{"formula": "Ta₄C₃SCl", "sg": "R3m, no. 160", "case": "start: r²SCAN", "xc": "G0W0@r2SCAN", "G0W0 quasiparticle weight at the Fermi level (r2SCAN starting point)": 0.73, "quasiparticle band narrowing at the Fermi energy (G₀W₀ on top of r²SCAN) [%]": -7, "occupied band width W_occ (G0W0 starting from r²SCAN) [eV]": 8.91}
{"formula": "Sb₃O₅F₄", "sg": "C2/c, no. 15", "case": "start: r²SCAN", "xc": "G0W0@r2SCAN", "G0W0 quasiparticle weight at the Fermi level (r2SCAN starting point)": 0.59, "quasiparticle band narrowing at the Fermi energy (G₀W₀ on top of r²SCAN) [%]": -7, "occupied band width W_occ (G0W0 starting from r²SCAN) [eV]": 1.55}